Simulation summary

We ran HSE06 on LaYCuZn (P4mm) and found that its ΔHf is -0.3 eV atom⁻¹. We ran PBEsol on V4CrFe3 (C2) and found that its ΔHf is -0.1 eV atom⁻¹. When MgZnCd2Se4 (Cm) is calculated with MACE-MPA-0 (machine-learned potential), the ΔHf is -0.8 eV atom⁻¹. We ran PBEsol on Cd6SeTe5 (R3) and found that its ΔHf is -0.4 eV atom⁻¹.